Computed values

r²SCAN with spin-orbit coupling gives AgMg2InTe4 [I-42m] a share of the conduction edge's spins on one axis in r2SCAN of 50 %, an overall share of the conduction edge's spins on one axis in r2SCAN of 50 % and a valley splitting of the valence edge in r2SCAN of 0.000 meV.